First-principles data

compound; space group; method; bulk modulus under hydrostatic pressure [GPa]
tetragonal BeIn₂S₄; I4̄2m; r2SCAN, under hydrostatic pressure; 48